Computed values

r2SCAN + Landauer transport predicts that Mg at the Σ17 [001] (530) STGB in Mo (bcc) (substituting for Mo, 1.15 solute atoms per nm²) (remark: this method missed its lab check on pure metals' clean boundaries; may not be converged) has an excess specific resistance relative to the clean boundary of 0.073 fΩ m², a resistance-area product of 0.934 fΩ m², a mean electron reflectance of 52.8 % and a Landauer conductance per unit area of 0.5652 ×10¹⁵ S/m².

r2SCAN + Landauer transport predicts that Zn replacing Si at a (011) twin boundary in NiSi (MnP-type) (3.01 solute atoms per nm²) (remark: this method missed its lab check on pure metals' clean boundaries; the solute hardly binds there; the solute's site lies off the boundary plane; may not be converged) has an excess specific resistance relative to the clean boundary of 0.99 fΩ m², a resistance-area product of 2.83 fΩ m², a mean electron reflectance of 61.4 % and a Landauer conductance per unit area of 0.2171 ×10¹⁵ S/m².

LAK + Landauer transport gives B at the Σ3 (112)[1-10] symmetric tilt grain boundary (coherent twin) in bcc W (interstitial, 8.13 solute atoms per nm²) (remark: the same calculation in r2SCAN missed its lab check on pure metals' clean boundaries; may not be converged) an excess specific resistance relative to the clean boundary of 0.26 fΩ m², a resistance-area product of 1.37 fΩ m², a mean electron reflectance of 50.1 % and a Landauer conductance per unit area of 0.3656 ×10¹⁵ S/m².

r2SCAN + Landauer transport gives Ru substituting for Al at the Σ9 (221)[1-10] symmetric tilt grain boundary in CsCl-type NiAl (1.35 solute atoms per nm²) (remark: this method missed its lab check on pure metals' clean boundaries; a lower structure may exist; may not be converged) an excess specific resistance relative to the clean boundary of 0.12 fΩ m², a resistance-area product of 1.24 fΩ m², a mean electron reflectance of 56.7 % and a Landauer conductance per unit area of 0.4590 ×10¹⁵ S/m².

PBEsol + Landauer transport gives N at the Σ17 (410)[001] symmetric tilt grain boundary in fcc Cu (interstitial, 1.26 solute atoms per nm²) (remark: the same calculation in r2SCAN missed its lab check on pure metals' clean boundaries; may not be converged) an excess specific resistance relative to the clean boundary of 0.181 fΩ m², a resistance-area product of 0.309 fΩ m², a mean electron reflectance of 26.0 % and a Landauer conductance per unit area of 0.8425 ×10¹⁵ S/m².

PBEsol + Landauer transport predicts that Co_Sc at the Σ3 (112)[1-10] STGB in L1₂ Al3Sc (1.22 solute atoms per nm²) (remark: the same calculation in r2SCAN missed its lab check on pure metals' clean boundaries; what a magnetic solute adds depends strongly on the functional; the functionals differ on the solute's moment; may not be converged; its magnetic state is unsure) has an excess specific resistance relative to the clean boundary of 0.21 fΩ m², a resistance-area product of 1.95 fΩ m², a mean electron reflectance of 52.4 % and a Landauer conductance per unit area of 0.2689 ×10¹⁵ S/m².

r2SCAN + Landauer transport predicts that Zn substituting for Al at the (112)[1-10] symmetric tilt grain boundary in θ-CuAl2 (1.21 solute atoms per nm²) (remark: this method missed its lab check on pure metals' clean boundaries; may include another fault beside the boundary; a lower structure may exist; may not be converged) has an excess specific resistance relative to the clean boundary of -0.010 fΩ m², a resistance-area product of 0.578 fΩ m², a mean electron reflectance of 36.5 % and a Landauer conductance per unit area of 0.6310 ×10¹⁵ S/m².

PBEsol + Landauer transport predicts that Zn impurity at the hcp Ru (11-21)[1-100] symmetric tilt GB (substituting for Ru, 4.77 solute atoms per nm²) (remark: the same calculation in r2SCAN missed its lab check on pure metals' clean boundaries; the solute changed the boundary's structure; may not be converged) has an excess specific resistance relative to the clean boundary of 0.229 fΩ m², a resistance-area product of 0.627 fΩ m², a mean electron reflectance of 49.5 % and a Landauer conductance per unit area of 0.7901 ×10¹⁵ S/m².